Calculated properties

## tetragonal Pd$_8$SiGe$_3$ [#107]
HSE06 hybrid DFT results
V/N: 15 Å3/atom

## cubic AlCaNaH$_6$ [#216]
DFT (PBEsol) results
V/N: 10 Å3/atom